Calculated properties

Task: estimate the r2SCAN result for S replacing Cu at the (211) twin in θ-phase CuAl₂ (1.36 solute atoms per nm²) (remark: not checked against measurements; may include another fault beside the boundary).
Answer: energy of segregation from the same kind of site in bulk CuAl₂ to the most stable site (negative if bound) -0.50 eV